Calculated properties

β-SnSe (Cmcm), -1% uniaxial strain along [001] / mBJ / calculated band gap 0.4 eV; vs expt.: unstrained SnSe (Pnma): band gap 0.9 eV (indirect)